Calculated properties

Task: estimate the PET-OMat-S (machine-learned potential) result for a neutral vacant B site in B2O6PbSn (R-3, #148) (40-atom cell, from the pure elements).
Answer: defect formation enthalpy ΔHf 9.67 eV